With PBE0@PBE, we obtain for ordered Hg0.25Zn0.75S in P3m1 (biaxially strained by +1% in the (10-10) plane) a calculated smallest direct gap of 2.555 eV.